DFT results

* Au$_3$SnBiSb (space group Cmcm): r2SCAN-L (remark: doubtful: the cell and its end members may not have kept one structure) Au$_3$SnSb$_2$–Au$_3$SnBi$_2$ mixing energy (I4/mmm endmembers as reference) 4.305 meV atom⁻¹